First-principles data

* (101) surface of α-cristobalite SiO2 with 4.9 Q³ silanols/nm², band of the torsion of OH bonded to Si (mixed with the bend of MoH bonded to two N and O; the 2nd highest in wavenumber of 3 such; one mode per cell) at the reacting site after the step O-Mo(NMe2)3* → O-MoH(NMe2)2* + MeN=CH2 (earlier: Mo(NMe2)4 binds at O-H and loses NMe2 as HNMe2), A_cell = 1.6 nm²: GGA-PBEsol (remark: not checked against measurements; the product may have lower forms) IIR per cell (E ⊥ surface) 0.0 km/mol